Crystal	Space group	System	Theory	Remark	ΔE_sub [eV]
CaOBr	-	substitutional selenium on the bromine site (SeBr) in a sheet, 1 out of 8	AM05	doubtful: it includes the strain energy of another functional's geometry	2.73
β-NaFeO2-type MgSiN2	-	substitutional germanium on the nitrogen site (GeN) (site 2 of 2), 1 out of 16	DFT-HSE06	-	7.01
LiLa2AuO2Se2	P-4m2	Mg substituting for Li, 1 in 4	DFT-HSE06	doubtful: it includes the strain energy of another functional's geometry	1.78
sanmartinite (ZnWO4)	-	substitutional silicon on the zinc site (SiZn), 1 out of 4	DFT (LDA)	doubtful: it includes the strain energy of another functional's geometry	-0.27
rhombohedral TaWMoP3	R3, #146	substitutional zirconium on the tantalum site (ZrTa), 1 out of 4	DFT-HSE06	-	-0.53
rhombohedral Zr2W2C3	R-3m, #166	substitutional molybdenum on the tungsten site (MoW), 1 out of 8	DFT-PBEsol	-	-0.11
tetragonal PdAuAgIn	I-4m2, #119	substitutional platinum on the palladium site (PtPd), 1 out of 8	vdW-DF3-opt2	doubtful: it includes the strain energy of another functional's geometry	0.26
orthorhombic Ca2Pt3InGa4	C222, #21	substitutional zinc on the gallium site (ZnGa) (site 1 of 3), 1 out of 12	DFT-r2SCAN	-	0.36
monoclinic WMoS2Te2	P2_1/m, #11	substitutional bismuth on the molybdenum site (BiMo), 1 out of 4	HSE06+D3(BJ)	-	3.82
Y4O	Pm-3m	N substituting for O, 1 in 8	optPBE-vdW	doubtful: it includes the strain energy of another functional's geometry	2.87
L1₂-ordered Pt3Ag	-	substitutional palladium on the platinum site (PdPt), 1 out of 24	PET-OMat-S (machine-learned potential)	-	-0.13
tetragonal Ru2Al3	I4/mmm, #139	substitutional platinum on the aluminum site (PtAl) (next to 6 Al and 8 Ru), 1 out of 15	DFT-r2SCAN	-	1.66